## ScZrGe [No. 129]
r2SCAN+D3(BJ)-ATM results
energy of formation: -0.8 eV per atom